Relaxed structures from a DFT study of interstitial H near the interface of SiO2 on the polar faces of 4H-SiC (model 3)

They can include metastable forms and reference structures, such as a clean host or a free molecule. Learned potentials proposed many of the starting structures, and made any amorphous part.

A periodic cell (C91H9O62Si119, charge -1), relaxed in r2SCAN:
281
Lattice="11.0972 0 0 -0.4268 11.089 0 -0.2774 0.1456 26.3739" pbc="T T T"
C 4.116 4.488 0.603
C 3.267 7.477 0.586
C 0.032 0.044 0.749
C 8.025 0.781 0.672
C 5.023 1.517 0.699
C 10.123 3.004 0.728
C 7.128 3.758 0.675
C 1.147 5.213 0.744
C 5.503 9.637 0.676
C 1.952 2.176 0.753
C 9.291 5.959 0.792
C 6.306 6.701 0.759
C 0.327 8.165 0.791
C 8.504 8.976 0.821
C 2.41 10.402 0.842
Si 3.709 2.744 1.237
Si 9.765 1.255 1.278
Si 6.731 2.02 1.312
Si 0.719 3.489 1.338
Si 8.842 4.234 1.323
Si 5.843 4.974 1.306
Si 2.859 5.731 1.266
Si 8.022 7.196 1.345
Si 5.006 7.933 1.302
Si 4.183 10.876 1.286
Si -0.111 6.448 1.369
Si 2.023 8.649 1.376
Si 10.223 9.437 1.409
Si 7.168 10.176 1.373
Si 1.619 0.535 1.622
C 9.723 1.266 3.2
C 6.721 2.012 3.199
C 3.717 2.751 3.165
C 0.74 3.488 3.229
C 8.847 4.227 3.215
C 5.852 4.97 3.194
C 2.879 5.72 3.177
C 8.009 7.207 3.23
C 5.003 7.931 3.198
C 7.159 10.154 3.242
C 4.163 10.878 3.2
C -0.104 6.45 3.251
C 2.034 8.655 3.261
C 10.17 9.415 3.283
C 1.609 0.533 3.41
Si 8.432 2.499 3.842
Si 5.431 3.246 3.826
Si 2.453 3.99 3.832
Si 7.569 5.465 3.843
Si 4.578 6.205 3.838
Si 6.295 0.289 3.856
Si 3.339 1.038 3.891
Si 0.304 1.782 3.911
Si 10.557 4.726 3.864
Si 1.605 6.933 3.876
Si 9.719 7.685 3.885
Si 6.717 8.423 3.856
Si 3.738 9.158 3.868
Si 0.761 9.874 3.949
Si 8.873 10.642 3.878
C 6.296 0.284 5.747
C 8.43 2.501 5.737
C 5.438 3.245 5.724
C 2.458 3.988 5.734
C 7.571 5.465 5.736
C 4.583 6.205 5.733
C 6.716 8.418 5.748
C 3.325 1.033 5.775
C 0.313 1.774 5.786
C 10.564 4.728 5.754
C 1.608 6.937 5.765
C 9.712 7.682 5.772
C 3.737 9.161 5.762
C 0.755 9.885 5.817
C 8.863 10.635 5.767
Si 1.605 0.537 6.41
Si 9.704 1.272 6.394
Si 6.719 2.012 6.365
Si 3.739 2.762 6.383
Si 0.75 3.503 6.388
Si 8.855 4.232 6.369
Si 5.862 4.972 6.364
Si 2.885 5.708 6.386
Si -0.1 6.453 6.396
Si 7.999 7.189 6.382
Si 5.011 7.923 6.388
Si 2.038 8.656 6.419
Si 10.137 9.402 6.42
Si 7.151 10.139 6.387
Si 4.168 10.883 6.397
C 6.717 2.009 8.243
C 8.86 4.236 8.246
C 5.86 4.971 8.247
C 1.598 0.534 8.292
C 9.705 1.266 8.264
C 3.732 2.759 8.261
C 0.754 3.502 8.265
C 2.883 5.71 8.273
C -0.093 6.463 8.279
C 8.003 7.191 8.262
C 5.009 7.916 8.276
C 2.034 8.661 8.302
C 10.138 9.405 8.304
C 7.152 10.132 8.272
C 4.161 10.879 8.275
Si 7.996 0.777 8.896
Si 5.007 1.523 8.898
Si 2.027 2.265 8.911
Si 10.14 2.99 8.88
Si 7.145 3.738 8.868
Si 4.155 4.478 8.913
Si 1.178 5.225 8.919
Si 9.294 5.971 8.89
Si 6.303 6.689 8.904
Si 3.304 7.424 8.941
Si 8.436 8.903 8.939
Si 5.442 9.642 8.906
Si 2.455 10.388 8.928
Si 10.553 11.133 8.939
Si 0.327 8.186 8.953
C 10.141 2.98 10.744
C 7.151 3.74 10.731
C 7.984 0.77 10.772
C 4.998 1.523 10.779
C 2.018 2.265 10.791
C 4.15 4.475 10.803
C 1.175 5.229 10.81
C 9.316 5.98 10.759
C 6.311 6.684 10.788
C 3.296 7.419 10.847
C 8.446 8.894 10.845
C 5.44 9.633 10.785
C 2.453 10.392 10.819
C 10.541 11.14 10.839
C 0.336 8.206 10.864
Si 8.88 4.24 11.312
Si 1.591 0.543 11.435
Si 6.715 2.026 11.381
Si 3.72 2.752 11.444
Si 0.73 3.498 11.404
Si 5.877 4.955 11.403
Si 5.022 7.902 11.42
Si 7.149 10.13 11.416
Si 4.171 10.878 11.413
Si 9.658 1.288 11.451
Si 2.871 5.685 11.495
Si -0.088 6.474 11.459
Si 8.023 7.143 11.468
Si 2.048 8.683 11.511
Si 10.142 9.428 11.526
C 8.939 4.265 13.099
C 6.707 2.021 13.22
C 5.865 4.943 13.248
C 1.589 0.563 13.311
C 3.71 2.743 13.329
C 0.705 3.504 13.274
C 5.03 7.873 13.289
C 7.136 10.104 13.286
C 4.188 10.87 13.292
C 9.608 1.302 13.357
C -0.054 6.496 13.354
C 8.034 7.098 13.377
C 2.865 5.662 13.45
C 2.083 8.706 13.454
C 10.151 9.454 13.485
Si 6.32 0.329 13.814
Si 0.231 1.783 13.831
Si 3.334 1.015 13.886
Si 10.536 4.766 13.864
Si 4.635 6.131 13.899
Si 6.752 8.336 13.865
Si 8.317 2.732 13.965
Si 5.474 3.241 13.958
Si 2.377 3.885 14.014
Si 7.605 5.206 13.99
Si 1.641 6.974 14.05
Si 9.716 7.672 14.012
Si 3.859 9.152 13.99
Si 8.779 10.669 14.006
Si 0.799 9.98 14.073
C 7.741 3.889 15.285
O 6.42 0.482 15.439
O 0.114 1.832 15.446
H 5.224 3.17 15.406
O 3.401 0.859 15.517
O 10.483 4.936 15.5
O 4.822 6.009 15.518
H 9.727 7.64 15.495
O 6.71 8.247 15.494
O 4.23 9.133 15.629
O 8.468 10.674 15.648
O 2.074 3.6 15.658
O 1.729 7.132 15.702
O 1.017 10.234 15.722
H 7.216 3.732 16.214
Si 1.017 2.636 16.506
Si 5.56 8.738 16.523
Si 7.12 11.075 16.476
Si 2.401 0.174 16.584
Si 10.547 4.88 17.099
Si 4.717 6.06 17.109
O 1.706 1.443 17.347
Si 1.86 6.725 17.262
O 6.332 9.921 17.328
O 7.915 1.185 17.479
O -0.012 3.402 17.496
O 3.191 5.875 17.552
O 5.224 7.54 17.561
O 0.629 5.816 17.652
O 5.533 4.868 17.812
O 2.743 10.544 17.804
O 9.339 5.508 17.999
O 1.829 7.877 18.406
Si 7.615 1.663 18.963
O 7.058 3.177 19.041
Si 5.746 4.103 19.211
Si 9.641 6.271 19.42
O 10.513 7.661 19.438
Si 2.598 10.535 19.413
O 4.486 3.174 19.636
O 6.539 0.681 19.701
Si 0.92 8.229 19.709
O 9.008 1.593 19.793
O 1.173 9.84 19.839
O 3.847 9.617 19.918
O 8.189 6.675 19.997
O 3.086 0.937 20.068
O 5.993 5.216 20.36
O 10.413 5.174 20.356
O 5.898 7.876 20.517
Si 3.865 2.18 20.762
Si 6.79 6.555 20.781
Si 4.79 8.935 21.038
O 1.373 7.627 21.162
Si 6.288 0.601 21.31
Si 9.06 1.685 21.396
O 5.039 1.548 21.688
O 2.934 3.047 21.757
O 9.42 3.184 21.838
Si 10.36 4.493 21.814
O 5.587 10.159 21.765
O 10.135 0.656 22.016
O 7.615 1.227 22
O 3.828 8.126 22.049
O 2.804 5.697 22.092
Si 2.478 7.276 22.29
O 0.702 4.138 22.433
O 7.13 6.397 22.365
Si 2.302 4.252 22.619
O 9.658 5.554 22.794
O 8.735 9.631 23.26
Si 8.264 5.994 23.431
Si 9.5 11.051 23.451
O 2.021 7.593 23.854
O -0.128 11.004 24.122
O 2.704 4.186 24.206
O 8.672 7.273 24.316
Si 8.057 8.733 24.426
O 9.032 0.825 24.475
O 7.761 4.909 24.491
O 6.45 8.609 24.526
O 5.275 4.122 24.609
O 7.144 2.425 24.666
O 3.96 9.106 24.687
O 5.96 11.097 24.668
O 4.079 6.399 24.759
Si 3.167 7.725 25.05
Si 3.913 4.816 25.109
Si 7.592 0.986 25.195
Si 6.756 3.873 25.196
Si 5.384 9.668 25.196
Si 0.818 0.381 25.569
O 1.358 1.956 25.704
O 8.537 9.432 25.794
O 1.744 10.539 25.79
H 4.752 1.645 25.974
H 9.879 3.173 26.004
H 0.816 5.352 26.018
H 6.048 6.845 26.038
H 9.048 6.12 26.077
H 0.048 8.323 26.067

A periodic cell (C91H9O62Si119, net moment 1 μB), relaxed in r2SCAN:
281
Lattice="11.0972 0 0 -0.4268 11.089 0 -0.2774 0.1456 26.3739" pbc="T T T"
C 4.12 4.502 0.599
C 3.272 7.488 0.581
C 0.037 0.056 0.735
C 8.03 0.793 0.658
C 5.027 1.529 0.687
C 1.958 2.188 0.739
C 10.129 3.016 0.714
C 7.131 3.768 0.662
C 1.154 5.225 0.732
C 6.311 6.713 0.747
C 5.507 9.649 0.665
C 9.296 5.971 0.775
C 0.333 8.177 0.778
C 8.509 8.986 0.806
C 2.414 10.414 0.83
Si 3.715 2.756 1.225
Si 9.771 1.267 1.261
Si 6.736 2.031 1.297
Si 0.725 3.501 1.322
Si 8.847 4.246 1.304
Si 5.848 4.986 1.294
Si 2.864 5.744 1.258
Si 8.029 7.207 1.33
Si 5.012 7.945 1.289
Si 4.188 10.888 1.271
Si -0.106 6.46 1.353
Si 2.028 8.661 1.364
Si 10.229 9.449 1.393
Si 7.173 10.188 1.355
Si 1.624 0.547 1.608
C 9.731 1.278 3.187
C 6.728 2.024 3.187
C 3.724 2.763 3.154
C 0.748 3.501 3.216
C 8.856 4.239 3.201
C 5.86 4.983 3.183
C 2.885 5.733 3.169
C -0.096 6.462 3.238
C 8.018 7.218 3.216
C 5.011 7.943 3.187
C 7.167 10.165 3.228
C 4.17 10.89 3.187
C 2.041 8.668 3.251
C 10.178 9.428 3.271
C 1.616 0.545 3.398
Si 6.303 0.3 3.837
Si 8.441 2.511 3.825
Si 5.439 3.258 3.809
Si 2.46 4.003 3.818
Si 10.567 4.738 3.848
Si 7.578 5.477 3.825
Si 4.586 6.218 3.821
Si 6.725 8.434 3.837
Si 3.346 1.05 3.875
Si 0.313 1.795 3.895
Si 1.612 6.946 3.861
Si 9.728 7.698 3.867
Si 3.745 9.171 3.851
Si 0.769 9.888 3.934
Si 8.881 10.655 3.861
C 6.306 0.295 5.732
C 8.441 2.513 5.725
C 5.447 3.257 5.71
C 2.467 4.001 5.723
C 10.577 4.74 5.743
C 7.582 5.476 5.723
C 4.592 6.217 5.72
C 6.726 8.429 5.732
C 3.745 9.174 5.747
C 3.334 1.046 5.762
C 0.325 1.788 5.776
C 1.616 6.952 5.755
C 9.724 7.696 5.759
C 0.766 9.902 5.808
C 8.873 10.648 5.754
Si 6.729 2.023 6.343
Si 8.868 4.244 6.349
Si 5.871 4.984 6.342
Si 1.616 0.554 6.397
Si 9.718 1.285 6.375
Si 3.747 2.774 6.362
Si 0.763 3.515 6.377
Si 2.893 5.721 6.368
Si -0.091 6.465 6.38
Si 8.013 7.201 6.36
Si 5.02 7.937 6.364
Si 2.046 8.67 6.402
Si 10.148 9.416 6.404
Si 7.161 10.149 6.363
Si 4.177 10.895 6.377
C 6.728 2.018 8.226
C 3.742 2.772 8.245
C 8.878 4.248 8.231
C 5.87 4.984 8.229
C 8.021 7.203 8.244
C 1.613 0.554 8.292
C 9.723 1.28 8.252
C 0.769 3.513 8.266
C 2.891 5.724 8.259
C -0.083 6.475 8.271
C 5.018 7.933 8.254
C 2.043 8.675 8.292
C 10.152 9.419 8.295
C 7.164 10.14 8.251
C 4.17 10.892 8.26
Si 7.163 3.752 8.832
Si 10.997 0.058 8.925
Si 8.015 0.782 8.858
Si 5.012 1.536 8.87
Si 2.049 2.283 8.915
Si 10.154 3.004 8.869
Si 4.16 4.489 8.884
Si 1.188 5.239 8.907
Si 9.306 5.979 8.876
Si 6.316 6.711 8.864
Si 3.314 7.439 8.918
Si 0.337 8.196 8.94
Si 8.45 8.915 8.915
Si 5.453 9.657 8.882
Si 2.466 10.402 8.915
C 8.011 0.77 10.731
C 10.157 2.995 10.748
C 7.17 3.752 10.697
C 6.326 6.713 10.742
C -0.104 0.066 10.836
C 5.003 1.534 10.757
C 2.053 2.289 10.825
C 4.153 4.489 10.779
C 1.183 5.243 10.806
C 9.325 5.984 10.762
C 3.307 7.434 10.828
C 8.464 8.905 10.829
C 5.452 9.65 10.768
C 2.464 10.406 10.811
C 0.346 8.211 10.86
Si 6.731 2.019 11.288
Si 8.888 4.247 11.309
Si 5.884 4.984 11.305
Si 1.616 0.56 11.44
Si 9.676 1.295 11.419
Si 0.748 3.518 11.409
Si 8.031 7.16 11.436
Si 5.033 7.918 11.389
Si 7.164 10.139 11.387
Si 4.181 10.89 11.397
Si 3.769 2.779 11.47
Si 2.878 5.703 11.471
Si -0.079 6.48 11.459
Si 2.059 8.697 11.493
Si 10.159 9.438 11.51
C 6.726 1.996 13.102
C 8.916 4.26 13.132
C 5.868 4.987 13.12
C 1.618 0.593 13.326
C 9.627 1.307 13.34
C 0.72 3.525 13.289
C 5.04 7.881 13.261
C 7.155 10.115 13.26
C 4.202 10.883 13.285
C 2.871 5.682 13.43
C -0.054 6.494 13.379
C 8.036 7.116 13.365
C 2.091 8.726 13.433
C 3.801 2.784 13.457
C 10.167 9.464 13.472
Si 6.338 0.329 13.783
Si 0.249 1.803 13.837
Si 3.372 1.024 13.928
Si 8.297 2.658 13.859
Si 5.659 3.304 13.895
Si 10.524 4.768 13.883
Si 7.547 5.272 13.882
Si 4.64 6.139 13.856
Si 6.748 8.359 13.854
Si 2.397 3.923 14.042
Si 1.657 7 14.036
Si 9.724 7.689 14.015
Si 3.87 9.155 13.97
Si 8.797 10.67 13.986
Si 0.815 9.997 14.069
C 7.178 3.734 15.111
O 6.46 0.521 15.405
O 0.094 1.879 15.45
O 10.231 4.848 15.516
O 4.839 5.904 15.463
H 9.715 7.661 15.498
O 6.707 8.275 15.471
O 3.428 0.836 15.556
O 4.249 9.108 15.6
O 8.508 10.714 15.624
O 2.051 3.655 15.68
O 1.766 7.196 15.678
O 1.01 10.25 15.721
H 7.184 3.727 16.196
Si 1.008 2.666 16.519
Si 7.16 11.105 16.453
Si 2.382 0.182 16.601
Si 5.57 8.744 16.553
Si 10.523 4.898 17.103
Si 4.743 6.003 17.061
Si 1.871 6.774 17.237
O 1.697 1.467 17.339
O 6.437 9.921 17.301
O 7.914 1.226 17.458
O -0.009 3.436 17.513
O 0.615 5.863 17.526
O 3.209 5.935 17.514
O 5.381 7.427 17.5
O 5.476 4.759 17.761
H 4.328 9.383 17.816
O 2.672 10.558 17.855
O 9.322 5.51 18.007
O 1.807 7.883 18.418
Si 7.604 1.656 18.962
O 7.035 3.166 19.053
Si 5.707 4.074 19.203
Si 9.607 6.27 19.439
O 10.49 7.647 19.433
Si 2.522 10.554 19.473
O 4.451 3.152 19.646
O 6.529 0.663 19.685
Si 0.888 8.221 19.725
O 9.001 1.585 19.78
O 1.107 9.836 19.865
O 8.153 6.676 19.994
O 3.785 9.643 19.963
O 3.008 0.954 20.109
O 5.942 5.234 20.301
O 10.399 5.166 20.344
O 5.851 7.881 20.492
Si 3.831 2.179 20.791
Si 6.742 6.559 20.763
Si 4.759 8.938 21.055
O 1.352 7.621 21.169
Si 6.279 0.591 21.299
Si 9.053 1.68 21.386
O 5.02 1.526 21.678
O 2.922 3.051 21.793
O 9.405 3.18 21.824
Si 10.339 4.492 21.811
O 5.581 10.152 21.761
O 10.133 0.657 22.001
O 7.603 1.225 21.981
O 2.783 5.697 22.098
O 3.807 8.122 22.06
O 7.077 6.386 22.344
Si 2.456 7.273 22.304
O 0.678 4.147 22.441
Si 2.278 4.259 22.641
O 9.617 5.563 22.758
O 8.736 9.64 23.247
Si 8.227 6.002 23.407
Si 9.502 11.056 23.441
O 2.006 7.596 23.864
O -0.125 11.015 24.108
O 2.679 4.205 24.225
O 8.649 7.279 24.284
Si 8.051 8.744 24.41
O 9.031 0.834 24.459
O 7.739 4.922 24.476
O 6.445 8.625 24.511
O 7.144 2.435 24.65
O 5.259 4.118 24.601
O 3.955 9.117 24.679
O 5.957 11.11 24.656
O 4.078 6.41 24.75
Si 3.166 7.735 25.047
Si 3.908 4.828 25.108
Si 7.592 0.997 25.18
Si 6.745 3.878 25.183
Si 5.38 9.681 25.183
Si 0.824 0.392 25.555
O 1.365 1.967 25.692
O 8.544 9.433 25.779
O 1.748 10.548 25.778
H 4.756 1.657 25.962
H 9.886 3.184 25.989
H 0.826 5.365 26.007
H 6.053 6.857 26.026
H 9.054 6.133 26.059
H 0.057 8.335 26.054

A periodic cell (C91H9O62Si119, net moment 1 μB), relaxed in r2SCAN:
281
Lattice="11.0972 0 0 -0.4268 11.089 0 -0.2774 0.1456 26.3739" pbc="T T T"
C 4.106 4.484 0.601
C 3.257 7.474 0.586
C 0.022 0.041 0.748
C 8.016 0.777 0.671
C 5.013 1.513 0.697
C 10.112 3 0.728
C 7.119 3.754 0.673
C 1.137 5.209 0.743
C 5.493 9.634 0.676
C 1.942 2.172 0.751
C 9.28 5.955 0.792
C 6.295 6.697 0.758
C 0.316 8.161 0.79
C 8.493 8.972 0.82
C 2.4 10.398 0.843
Si 3.699 2.74 1.232
Si 9.755 1.251 1.274
Si 6.721 2.016 1.307
Si 0.709 3.486 1.334
Si 8.831 4.231 1.32
Si 5.833 4.97 1.302
Si 2.849 5.728 1.262
Si 8.012 7.192 1.342
Si 4.995 7.929 1.299
Si 4.173 10.872 1.282
Si -0.122 6.444 1.366
Si 2.012 8.645 1.373
Si 10.212 9.434 1.406
Si 7.157 10.173 1.37
Si 1.609 0.532 1.621
C 9.711 1.262 3.2
C 6.709 2.008 3.198
C 3.705 2.747 3.164
C 0.729 3.484 3.229
C 8.836 4.223 3.215
C 5.841 4.966 3.193
C 2.867 5.716 3.176
C 7.998 7.203 3.229
C 4.992 7.927 3.198
C 7.147 10.15 3.242
C 4.152 10.874 3.2
C -0.115 6.446 3.251
C 2.023 8.651 3.261
C 10.158 9.411 3.283
C 1.597 0.529 3.411
Si 8.421 2.495 3.837
Si 5.419 3.242 3.82
Si 2.442 3.986 3.827
Si 7.558 5.461 3.838
Si 4.566 6.201 3.832
Si 6.284 0.285 3.851
Si 3.327 1.034 3.886
Si 0.292 1.778 3.906
Si 10.546 4.722 3.859
Si 1.593 6.928 3.871
Si 9.707 7.681 3.88
Si 6.705 8.418 3.851
Si 3.726 9.154 3.863
Si 0.749 9.869 3.944
Si 8.861 10.638 3.874
C 6.283 0.28 5.747
C 8.418 2.497 5.738
C 5.425 3.24 5.723
C 2.445 3.983 5.733
C 7.558 5.46 5.736
C 4.57 6.2 5.733
C 6.703 8.413 5.748
C 3.312 1.029 5.774
C 0.3 1.77 5.786
C 10.551 4.724 5.753
C 1.595 6.933 5.765
C 9.699 7.678 5.772
C 3.724 9.156 5.761
C 0.742 9.881 5.817
C 8.85 10.631 5.767
Si 1.591 0.532 6.402
Si 9.692 1.268 6.387
Si 6.706 2.008 6.358
Si 3.725 2.757 6.375
Si 0.737 3.499 6.381
Si 8.843 4.228 6.362
Si 5.849 4.967 6.357
Si 2.871 5.703 6.379
Si -0.114 6.448 6.39
Si 7.987 7.184 6.375
Si 4.998 7.918 6.38
Si 2.024 8.651 6.413
Si 10.124 9.397 6.414
Si 7.138 10.134 6.379
Si 4.155 10.878 6.39
C 6.703 2.005 8.243
C 8.849 4.232 8.246
C 5.847 4.966 8.247
C 1.582 0.529 8.291
C 9.691 1.262 8.265
C 3.716 2.754 8.261
C 0.738 3.499 8.265
C 2.868 5.705 8.272
C -0.107 6.459 8.281
C 7.991 7.185 8.262
C 4.995 7.912 8.274
C 2.019 8.656 8.303
C 10.123 9.4 8.305
C 7.137 10.126 8.271
C 4.146 10.874 8.274
Si 7.982 0.77 8.883
Si 4.992 1.517 8.886
Si 2.009 2.259 8.9
Si 10.126 2.986 8.874
Si 7.135 3.735 8.857
Si 4.14 4.474 8.902
Si 1.165 5.221 8.913
Si 9.282 5.965 8.885
Si 6.288 6.686 8.892
Si 3.289 7.42 8.933
Si 0.312 8.181 8.948
Si 8.422 8.898 8.931
Si 5.427 9.637 8.898
Si 2.439 10.383 8.922
Si 10.538 11.127 8.931
C 10.125 2.975 10.748
C 7.147 3.738 10.73
C 7.968 0.762 10.765
C 4.982 1.517 10.775
C 1.995 2.258 10.787
C 4.135 4.47 10.802
C 1.162 5.224 10.813
C 9.303 5.974 10.767
C 6.296 6.681 10.782
C 3.281 7.414 10.846
C 8.43 8.887 10.848
C 5.423 9.628 10.784
C 2.436 10.389 10.819
C 10.523 11.133 10.84
C 0.32 8.2 10.867
Si 8.875 4.238 11.312
Si 1.572 0.536 11.43
Si 9.642 1.28 11.434
Si 6.699 2.023 11.351
Si 3.696 2.744 11.417
Si 0.715 3.495 11.398
Si 5.865 4.948 11.375
Si 5.005 7.897 11.413
Si 7.13 10.123 11.409
Si 4.154 10.871 11.404
Si 2.858 5.683 11.488
Si -0.098 6.47 11.459
Si 8.006 7.138 11.454
Si 2.033 8.68 11.506
Si 10.125 9.42 11.522
C 8.925 4.258 13.124
C 6.684 2.032 13.199
C 5.858 4.921 13.23
C 1.559 0.556 13.313
C 3.648 2.723 13.318
C 0.683 3.501 13.276
C 5.016 7.862 13.287
C 7.116 10.103 13.284
C 4.172 10.869 13.29
C 9.583 1.296 13.357
C -0.064 6.491 13.367
C 8.012 7.088 13.383
C 2.858 5.654 13.454
C 2.07 8.705 13.451
C 10.129 9.446 13.487
Si 6.3 0.327 13.818
Si 0.212 1.781 13.837
Si 5.373 3.213 13.843
Si 3.301 0.99 13.888
Si 8.306 2.683 13.9
Si 10.537 4.768 13.876
Si 7.576 5.236 13.932
Si 4.627 6.123 13.906
Si 6.729 8.338 13.867
Si 2.346 3.889 14.019
Si 9.705 7.668 14.021
Si 3.846 9.146 13.991
Si 8.758 10.655 14.011
Si 1.64 6.977 14.054
Si 0.78 9.97 14.077
O 6.419 0.515 15.435
C 7.695 3.858 15.36
O 3.383 0.855 15.515
O 0.07 1.853 15.451
O 10.401 4.908 15.521
O 4.856 5.988 15.515
H 9.706 7.632 15.504
O 6.705 8.255 15.493
O 4.226 9.132 15.626
O 8.452 10.678 15.649
O 2.051 3.597 15.658
O 1.743 7.143 15.701
O 1.004 10.226 15.722
H 6.783 3.584 15.893
H 8.442 4.053 16.116
Si 1.003 2.626 16.514
Si 5.556 8.745 16.526
Si 7.11 11.092 16.482
Si 2.392 0.16 16.59
Si 10.589 4.9 17.125
Si 4.744 6.056 17.11
O 1.684 1.426 17.34
Si 1.896 6.749 17.265
O 6.316 9.939 17.322
O 7.913 1.206 17.473
O -0.006 3.409 17.509
O 3.216 5.881 17.539
O 0.675 5.821 17.638
O 5.24 7.54 17.556
O 5.559 4.859 17.8
O 2.746 10.541 17.802
O 9.366 5.527 17.995
O 1.849 7.889 18.41
Si 7.621 1.666 18.973
O 7.078 3.185 19.042
Si 5.76 4.104 19.214
Si 9.643 6.288 19.433
O 10.525 7.668 19.422
Si 2.604 10.542 19.417
O 4.498 3.175 19.624
O 6.54 0.685 19.696
Si 0.928 8.239 19.713
O 9.018 1.583 19.788
O 1.176 9.85 19.834
O 3.852 9.623 19.916
O 8.185 6.689 19.985
O 3.092 0.949 20.051
O 5.996 5.228 20.349
O 10.413 5.184 20.354
O 5.897 7.883 20.514
Si 3.869 2.188 20.756
Si 6.791 6.566 20.783
Si 4.79 8.941 21.044
O 1.374 7.633 21.16
Si 6.29 0.605 21.309
Si 9.068 1.683 21.395
O 5.041 1.553 21.681
O 2.937 3.058 21.742
O 9.425 3.185 21.823
Si 10.362 4.495 21.814
O 5.589 10.165 21.764
O 10.135 0.65 22.017
O 7.617 1.235 21.991
O 3.826 8.132 22.048
O 2.804 5.703 22.088
Si 2.478 7.279 22.293
O 0.704 4.14 22.424
O 7.134 6.399 22.361
Si 2.304 4.256 22.614
O 9.657 5.555 22.791
O 8.725 9.627 23.259
Si 8.264 5.992 23.433
Si 9.493 11.044 23.452
O 2.013 7.594 23.852
O -0.136 10.995 24.122
O 2.701 4.184 24.2
O 8.666 7.27 24.321
Si 8.048 8.73 24.426
O 9.024 0.823 24.472
O 7.76 4.901 24.486
O 6.441 8.603 24.525
O 5.271 4.125 24.606
O 7.133 2.42 24.665
O 3.95 9.105 24.687
O 5.954 11.091 24.666
O 4.07 6.399 24.759
Si 3.158 7.725 25.05
Si 3.907 4.815 25.106
Si 7.584 0.982 25.192
Si 6.75 3.869 25.192
Si 5.376 9.664 25.194
Si 0.81 0.377 25.567
O 1.349 1.952 25.704
O 8.526 9.431 25.794
O 1.735 10.534 25.791
H 4.742 1.64 25.972
H 9.869 3.169 26.003
H 0.804 5.348 26.017
H 6.037 6.842 26.037
H 9.038 6.116 26.077
H 0.038 8.318 26.066
